Crystal; Space group; Theory; Formation energy [eV/atom]
Ba2Ti3O8; C2/m; r2SCAN+U; -3.3
VPt4; I4/m; DFT (r2SCAN); -0.4
Sr2(O2)F2; C2/m; DFT (r2SCAN); -3.1
Sr2WO5; C2/m; hybrid DFT (HSE06); -2.7
CaHgSe2; Pmn21; r2SCAN+rVV10; -1.1
Ba2AsCl; R-3m; r2SCAN+rVV10; -2.0
La2MnGe4; Amm2; DFT (r2SCAN); -0.7
Sr3Fe2O7; I4/mmm; DFT (r2SCAN); -2.4